Simulation summary

| Formula | Space group | Case | Theory | Remark | Result | lab value |
|---|---|---|---|---|---|---|
| Ni$_{2}$CuAl$_{3}$ | P-3m1, No. 164 | - | hybrid DFT (HSE06) | without LO-TO splitting | highest Γ-point phonon frequency 337 cm-1 | - |
| YCu3Ge | P4mm | - | DFT-PBEsol | - | formation energy per atom -0.34 eV/atom | - |
| ordered Ge$_{0.8}$Sn$_{0.2}$Te | R-3m, No. 166 | - | PET-MAD-S 1.6 (machine-learned potential) | - | elastic stiffness coefficient c$_{44}$ 49.86 GPa; isotropic Poisson ratio (VRH) 0.217; polycrystalline longitudinal sound velocity 3.747 km/s; transverse acoustic velocity v$_{T}$ in polycrystalline form 2.253 km/s; Debye temperature derived from elastic moduli 245.0 K | - |
| GaBP$_{2}$ | Cm, No. 8 | - | DFT-PBEsol | - | relative permittivity ε$_{r}$ (electronic contribution, averaged over directions) 10.89; n$_{∞}$ (orientational average) 3.300 | - |
| Cd$_{2}$HfO$_{4}$ | C2/m, No. 12 | +0.75% biaxial strain in the (001) plane | DFT (r2SCAN) | - | calculated minimum direct band gap 2.301 eV | - |
| LaYAg2 | Amm2 | - | DFT-PBEsol | - | room-temperature resistivity 69.1 μΩ cm | - |
| HfSeTe | P-3m1, No. 164 | - | rVV10 | - | lowest zone-center optical phonon frequency (negative if imaginary) 20.74 cm-1 | - |
| Cu$_{2}$Ga$_{2}$Se$_{3}$S | C2, No. 5 | - | MS1 | - | calculated minimum direct band gap 0.538 eV | CuGaS0.5Se1.5 (alloy, I-42d): optical gap = 1.67 eV (absorption) |